Computed values

| compound | space group | case | method | remark | result |
|---|---|---|---|---|---|
| formation of [SiH3(BH3)]⁻ and SiF3(OH) from [SiF3(SiH2BH3)]⁻ and H2O in aqueous solution | - | 1 mol dm⁻³ in pure water, undissociated forms, no explicit solvent | r2SCAN-D4/SMD//B3LYP-D4 | checked against only a few measurements | Gibbs free energy of reaction at 25 °C -94.9 kJ mol⁻¹ |
| interstitial H near the interface of HfO2/SiO2 on Si0.75Ge0.25(001) strained to Si | - | 3.7 Å into the Si0.75Ge0.25 from interface 1, the upper (001) face of Si0.75Ge0.25 against SiO2, bonded to 2 Si at charge +1, bonded to 1 Si at charge -1 | TASK | one site in one model; the same calculation in HSE06 missed its lab check | energy of the +1/0 transition level relative to the valence-band edge of Si0.75Ge0.25 0.33 eV; energy of the 0/-1 transition level relative to the valence-band edge of Si0.75Ge0.25 0.58 eV |
| zincblende indium phosphide | - | As substitutional on In (AsIn), charge +1, spin 1/2, about Td symmetry, nucleus: As with 4 P at 2.45 to 2.47 Å, part of the defect, 2.45 Å from the atom with the most spin | DD-PBE0 on HSE06 geometries | - | eQV_zz/h at the ⁷⁵As nucleus 0.00 MHz; Voronoi atomic spin population ρ 0.064 electrons |
| platinum silicide | Pnma | MnP-type phase, lattice parameters b < a < c, shear deformation in the (010)[001] system with relaxation of the other stresses | DFT (r2SCAN) | in r2SCAN the structure is unstable, or nearly so, even before it's strained | volume strain εV under 19.2% applied shear strain 1.9 %; volume strain εV under 21% applied shear strain 2.2 % |
| α-cristobalite SiO2(101) slab bearing 4.9 single silanols (≡Si-OH) per square nanometer of surface | - | band of the O-H stretch of weakly hydrogen-bonded OH bonded to Si (one mode per cell) at the reacting site after the step O-H* + Ru(EtCp)(dmpd) → O-Ru(dmpd)* + EtCpH (dmpd = 2,4-dimethylpentadienyl), 1.6 nm² supercell | DFT (PBEsol) | the product may have lower forms | average bond length for the stretching mode 0.998 angstrom |
| YAl3N4 | Cm | Au on Al's site, an ordered alloy, on the 2a site with 4 N neighbours at a mean 1.96 Å | DFT (r2SCAN) | - | Bader charge on Au for defect charge state q = +4 0.49 e; Bader charge on Au for defect charge state q = +3 0.21 e; Bader charge on Au for defect charge state q = -1 0.14 e; Bader charge on Au for defect charge state q = -2 -0.04 e |
| wurtzite GaN | P63mc | B on Ga's site next to Li on Ga's site, net spin 1 μB at charge +1 and 0 μB at charge 0, in a metastable form at charge +1 | hybrid DFT (HSE06) | the same atoms are lower as another defect; such barriers missed their lab check, and real ones can be far lower | classical electron capture barrier at charge +1 from the configuration coordinate diagram 1.35 eV |
| gaseous Hf(GeH3)(NMe2)3 | - | name: tris(dimethylamido)(germyl)hafnium | ωB97M-V without VV10//ωB97X-D3(BJ) | - | μ 4.10 D |
| F_i in a-In2O3 | - | site where it relaxes to a fluoride ion in the -1 charge state, d(F–In) = 2.29, 2.29, 2.56 Å, EF = EC, μ_F = ½E(F2) | HSE06 (relaxed in HSE06) | a learned potential made the glass; not checked against measurements; one site in one model | formation energy in charge state -1 -3.09 eV |
| rhombohedral LAO | - | Hf–N complex (HfAl–NO), q = 0 | DFT (r2SCAN) | - | average net Bader charge of 2 oxygen atoms at a distance of 3.4 Å from the defect centre -1.55 e; average net Bader charge of 2 oxygen atoms at a distance of 3.5 Å from the defect centre -1.55 e; Bader charge of one Al atom 4.9 Å from the defect center 2.52 e; Bader charge of one La atom 5.4 Å from the defect center 2.15 e |
| rearranged form of bare monoclinic HfO2(001) | - | one impact of a neutral 25 eV Ar atom, incident along the normal, on a line that passes 1.65 Å from O 0.1 Å below the top and 1.17 Å from O 1.7 Å below the top, slab at 0 K, depths below the host's highest atom, negative above it | r2SCAN molecular dynamics | the total energy wasn't well conserved; one trajectory, not a mean | kinetic energy (KE) of the substrate atoms at a simulation time of 34.6 fs 4.38 eV; kinetic energy (KE) of the substrate atoms at a simulation time of 40.8 fs 6.73 eV; kinetic energy (KE) of the substrate atoms at a simulation time of 85.1 fs 8.95 eV; kinetic energy (KE) of the substrate atoms at a simulation time of 143.1 fs 10.32 eV; kinetic energy (KE) of the substrate atoms at a simulation time of 185.1 fs 11.24 eV; kinetic energy (KE) of the substrate atoms at a simulation time of 242.1 fs 8.97 eV |
| dissociation of adsorbed HfNF into adsorbed HfN and F on Hf/N-terminated HfN(100) | - | - | harmonic transition-state theory on rev-vdW-DF2 | this method missed its lab check on barriers | log10 of the rate constant of the forward reaction in s⁻¹ at 200 °C 0.9; log10 of the rate constant of the forward reaction in s⁻¹ at 300 °C 3.0; log10 of the rate constant of the forward reaction in s⁻¹ at 400 °C 4.4; log10 of the backward rate constant in site⁻¹ s⁻¹ at 300 °C and unit coverages 6.2 |
| amorphous gallium-zinc oxide (1:5 Ga:Zn) | - | O vacancy holding one H (charge 0; as H on metal; the missing O was bonded to 1 Ga and 2 Zn; nearest metals Zn at 1.8 Å, Zn at 2.1 Å, Zn at 2.7 Å, Ga at 2.7 Å and Zn at 2.8 Å) | LAK on r2SCAN geometries | not checked against measurements; a learned potential made the glass; this form is never the stable one in HSE06 | overall ESR hyperfine broadening from In, Ga and H nuclei (standard deviation σ) 32.6 mT; residual In, Ga and H hyperfine-induced ESR width without the dominant nucleus (SD of the full spectrum about its centre) 1.2 mT; spin PR (fraction of the ~150-atom supercell) 0.054 |
| gaseous ZrCl3(OAc) | - | name: (acetato)trichlorozirconium | binary-encounter-Bethe (BEB) theory on G0W0 levels//ωB97X-D3(BJ) | not checked against measurements | total electron-impact ionization cross section at 12 eV 0.0930 Å²; total electron-impact ionization cross section at 15 eV 2.45 Å²; total electron-impact ionization cross section at 20 eV 7.24 Å²; total electron-impact ionization cross section at 30 eV 14.1 Å²; total electron-impact ionization cross section at 50 eV 19.9 Å²; total electron-impact ionization cross section at 70 eV 21.3 Å² |
| SiH(CH3)3 on Cl/Ru(0001) at an Cl precoverage of 5.9 atoms/nm² | - | 1.02 nm² surface supercell | rev-vdW-DF2 | this method missed its lab check on clean surfaces | chemisorption or physisorption energy (negative if bound) -0.72 eV |
| monoclinic-phase (001) HfO2 on top of a-SiO2 | - | Hf atom (bonded to 6 O at 2.10 to 2.60 Å and 1 Hf at 3.56 Å; 1.8 Å from the defect's centre; 6.4 Å into the monoclinic HfO2 from the other interface) at an O vacancy (charge -2; 5.9 Å into the monoclinic HfO2 from the interface) in a stack | PBEsol ΔSCF on HSE06 geometries | atoms' shifts narrowly missed their lab check; one small model of the interface; the frozen core made Hf's shifts 21% too large in test molecules | XPS binding-energy shift of Hf 4f from the same atom's defect-free value -1.59 eV; Hf 4f chemical shift due to initial-state effects, relative to the same atom in the defect-free system -0.73 eV; Hf 4f chemical shift due to final-state effects, relative to the same atom in the defect-free system -0.86 eV |